{"formula": "Ba2CuCoN2", "sg": "Fmmm", "xc": "DFT (r2SCAN)", "V/N [Å³ per atom]": 20.4}
{"formula": "Cu2RhTiO6", "sg": "P21", "xc": "DFT (r2SCAN)", "total magnetic moment per atom [μB/atom]": 0.02}
{"formula": "Zr5C4Sb", "sg": "P63/mmc", "xc": "DFT (r2SCAN)", "shear modulus of elasticity [GPa]": 111, "Young modulus [GPa]": 276}
{"formula": "CdBeSe2", "sg": "Pna21", "xc": "hybrid DFT (HSE06)", "total magnetic moment per atom [μB/atom]": 0.00}
{"formula": "ZnMnO2", "sg": "P3m1", "xc": "hybrid DFT (HSE06)", "calculated E_g (direct) [eV]": 1.74}
{"formula": "Be4BP", "sg": "I-4", "xc": "DFT (r2SCAN)", "total magnetic moment per atom [μB/atom]": 0.00}
{"formula": "Li3AlN2", "sg": "Ia-3", "xc": "DFT (r2SCAN)", "total magnetic moment per atom [μB/atom]": 0.00}
{"formula": "L10 iron platinum", "sg": "P4/mmm", "xc": "PBEsol with spin-orbit coupling, self-consistent", "K (self-consistent PBEsol+SOC) [MJ/m³]": 14.4, "self-consistent PBEsol magnetocrystalline anisotropy energy per magnetic atom [meV]": 2.501}
{"formula": "Sc2AsTe2", "sg": "R-3m", "xc": "rev-vdW-DF2", "formation enthalpy [eV/atom]": -1.13}
{"formula": "BaLaFe4As4", "sg": "P4/mmm", "xc": "DFT (r2SCAN)", "density [g/cm3]": 6.60, "energy relative to the most stable decomposition products [meV per atom]": 29, "E_coh [eV/atom]": 4.31, "density of states at the Fermi level [per eV per atom]": 0.32}
{"formula": "vanadium monoxide", "sg": "Cmcm", "xc": "r2SCAN+U", "formation enthalpy [eV/atom]": -2.11, "experimental value": "VO (face-centred cubic, Fm-3m): formation enthalpy -431.8 kJ/mol, or -2.238 eV/atom (298 K)"}
{"formula": "rock-salt calcium sulphide", "xc": "DFT (r2SCAN)", "calculated E_g (direct) [eV]": 3.63, "experimental value": "smallest direct gap 5.34 eV (NaCl structure, 2 K, at X)"}
{"formula": "MnAl2O5", "sg": "C2/c", "xc": "hybrid DFT (HSE06)", "calculated E_g (direct) [eV]": 3.26, "density [g/cm3]": 4.39, "energy relative to the most stable decomposition products [meV per atom]": 14}
{"formula": "ZnSnS", "sg": "P3", "xc": "r2SCAN+rVV10", "formation enthalpy [eV/atom]": -0.57}
{"formula": "calcium selenite", "sg": "R3c", "xc": "DFT (r2SCAN)", "V/N [Å³ per atom]": 14.6}
{"formula": "CuAuGa2Al2", "sg": "P4mm", "xc": "DFT (r2SCAN)", "density [g/cm3]": 7.38, "E_coh [eV/atom]": 3.61, "density of states at the Fermi level [per eV per atom]": 0.28}
{"formula": "CaAg2HfO4", "sg": "Pbcn", "xc": "DFT (r2SCAN)", "total magnetic moment per atom [μB/atom]": 0.00}
{"formula": "manganese metagermanate", "sg": "R3c", "xc": "DFT (r2SCAN)", "highest magnetic moment on any atom [μB]": 4.10, "saturation magnetization [T]": 0.00, "energy advantage of parallel spin alignment over the best alternative arrangement [meV per magnetic atom]": -20, "experimental value": "MnGeO3 (orthopyroxene (enstatite type), Pbca): ordered moment 4.04 μB (for Mn, 4.2 K, second Mn sublattice, neutron diffraction)"}
{"formula": "Mg3B6C8", "sg": "C2221", "xc": "DFT (r2SCAN)", "shear modulus of elasticity [GPa]": 113, "Young modulus [GPa]": 273}
{"formula": "Y2RuO6", "sg": "C2/c", "xc": "DFT (r2SCAN)", "energy advantage of parallel spin alignment over the best alternative arrangement [meV per magnetic atom]": -12.2}
{"formula": "La2PdIrO6", "sg": "P21/m", "xc": "DFT (r2SCAN)", "V/N [Å³ per atom]": 13.5}
{"formula": "SrW2O7", "sg": "P-1", "xc": "DFT (r2SCAN)", "density [g/cm3]": 6.17, "energy relative to the most stable decomposition products [meV per atom]": 58, "E_coh [eV/atom]": 6.36}
{"formula": "Ti3AlP4", "sg": "Pm", "xc": "r2SCAN+rVV10", "total magnetic moment per atom [μB/atom]": 0.02}
{"formula": "dicalcium hexaborate(100) slab", "sg": "P4bm", "xc": "DFT (r2SCAN)", "surface energy [J/m2]": 0.67}